According to MACE-MPA-0 (machine-learned potential), CsKCdO2 in C2/m has an incompressibility of 22 GPa.

At the PBEsol level, Ta8CoSi3 in P422 shows an incompressibility of 229 GPa.